Simulation summary

[DFT (r2SCAN)] ZrNi2Si3 [I4/mmm]: volume = 14 Å³/atom
[DFT (r2SCAN)] Ni8GeSi7 [P-1], interstitial B (remark: sensitive to the k-mesh): binding energy of one added B atom = -2.05 eV